When a regular Hf-O bond near the interface of the (100) face of orthorhombic Hf0.5Zr0.5O2 on amorphous SiO2 (0.2 Å into the orthorhombic Hf0.5Zr0.5O2 from interface 1, total charge 0, reaction: among the atoms of Hf-O + HF, a step that breaks Zr-O, Hf-O, Hf-O, Hf-O, Si-O and F-H and forms Zr-O, Hf-O, Hf-O, Si-F and O-H) is calculated with r²SCAN + harmonic transition-state theory (remark: one path at one site in one model; a more direct path may be much lower; an end point may not be fully relaxed; the path dips below its end; only H's modes are counted, with one too many at the saddle; no tunnelling; not checked against measurements), the kinetic isotope effect on the reverse rate, hydrogen over deuterium (at 125 °C) is 2.3 and the kinetic isotope effect on the reverse rate, hydrogen over deuterium (at 400 °C) is 1.7.